Simulation summary

* wurtzite Al0.67Sc0.33N with As on 4.17% of the anion sites, stress-free, one quasi-random Al32Sc16N46As2 cell, single domain: DFT-HSE06 (remark: not checked against measurements) piezoelectric constant e33 2.01 C/m2, piezoelectric constant e31 -0.59 C/m2, piezoelectric constant e15 -0.25 C/m2, piezoelectric modulus e31,f of a laterally clamped film -1.58 C/m2
* wurtzite ZnO with Li on 8.33% of the cation sites and compensating vacancies on 4.17% of the O sites, stress-free, one quasi-random Zn44Li4O46 cell, single domain: DFT-HSE06 (remark: not checked against measurements) piezoelectric constant e33 1.13 C/m2, piezoelectric constant e31 -0.48 C/m2, piezoelectric constant e15 -0.39 C/m2, piezoelectric modulus e31,f of a laterally clamped film -1.01 C/m2